First-principles data

According to r2SCAN meta-GGA, a neutral Pd monovacancy (V<sub>Pd</sub>) (site 3 of 3) in La<sub>2</sub>ScPd<sub>4</sub>Si<sub>3</sub> [No. 115] (simulation box of 30 atoms) has an average DOS within approximately ±0.4 eV of the Fermi level of 0.638 states/eV per atom. At the HSEsol level, ordered AlAs<sub>0.6</sub>Sb<sub>0.4</sub> [No. 8] shows a calculated lowest direct band-gap energy E<sub>dir</sub> of 1.781 eV. According to rev-vdW-DF2, a neutral V-on-Ru antisite in TiV2Ru [F-43m] (32-atom cell) has an average DOS within approximately ±0.4 eV of the Fermi level of 1.234 states/eV per atom. According to r2SCAN meta-GGA, the (100) surface of Pt8Al [I4/mmm] (8.3 Å film) has a surface energy σ of 2.25 J m-2. At the HSE06 hybrid DFT level, In on the Zn site (In<sub>Zn</sub>) (site 2 of 2) in BeZnTe<sub>2</sub> [No. 8] (substitution level 1/8) (remark: doubtful: a hybrid seldom loses a moment, so this one has probably kept a false state from its start) shows a calculated largest energy gap near the Fermi level of 1.891 eV, a calculated ε(lowest unoccupied) − ε(highest occupied) of 0.000 eV, a total spin magnetic moment of the cell of 0.000 μ_B and a maximum site-projected spin moment of 0.000 μ_B. According to mBEEF, the (001) surface of Ba<sub>2</sub>Ca<sub>3</sub>Ag<sub>2</sub> [No. 12] (8.8 Å thick film) has an electron work function of 2.84 eV. At the r2SCAN meta-GGA level, Ir substituting for Pd in PdSe2 [Pbca] (1 in 8) shows an energy of substitution of -0.06 eV. At the HSE06 hybrid DFT level, Rh<sub>4</sub>PtAl<sub>5</sub> [No. 123] shows a calculated VBM–CBM gap of 0.00 eV.